Calculated properties

Formula & Space group & System & Theory & Atomic volume [Å³ per atom] \\
\hline
Cu2CdGeS2Te2 & Fmm2 & - & hybrid DFT (HSE06) & 24.3 \\
Si4C3Ge & P-43m & -1.5% biaxial strain in the (001) plane & MS-PBEl & 12.5 \\